First-principles data

[LDA] NaAlSi (space group P4/nmm, tetragonal), neutral Si antisite on the Al site, 24-atom supercell, referenced to the pure elements (remark: doubtful: it includes the strain energy of another functional's geometry): formation energy = 0.6 eV